{"formula": "interstitial O near the interface of amorphous SiO2 on amorphous InGaZnO4", "case": "1.7 Å into the amorphous InGaZnO4 from interface 2, bonded to 1 O at charge +2, bonded to 1 Ga + 1 In + 1 Zn at charge -2", "xc": "HISS", "remark": "one site in one model; shallow levels aren't counted", "stable charge state at the VBM of amorphous InGaZnO4 [e]": 2, "q at EF = E_CBM of amorphous InGaZnO4 [e]": -2}
{"formula": "defect complex V_O + 2 H near the heterointerface of an amorphous Al2O3 film on amorphous InGaZnO4", "case": "d_int = 1.4 Å (in a-Al2O3, from interface #2)", "xc": "hybrid DFT (HSE06)", "remark": "one site in one model; shallow levels aren't counted; the passivant doesn't stay bonded at the defect; includes a wider rearrangement of the stack", "stable charge state at the VBM of amorphous InGaZnO4 [e]": 4, "q at EF = E_CBM of amorphous InGaZnO4 [e]": 2}